| formula | symmetry | case | theory | N(E) within ~0.4 eV of EF [states/eV per atom] |
|---|---|---|---|---|
| Nb4B2SnP | P-6m2 | neutral P vacancy, 32-atom cell | DFT (PBEsol) | 0.439 |
| Au2AgAl | P4/mmm | neutral Ag vacancy, 32-atom cell | DFT (PBEsol) | 0.290 |